1. YAlCl in P-3m1: r2SCAN+rVV10 interlayer sliding barrier 2.38 meV Å⁻², sliding energy barrier (higher value if there are two interlayer gaps) 2.38 meV Å⁻²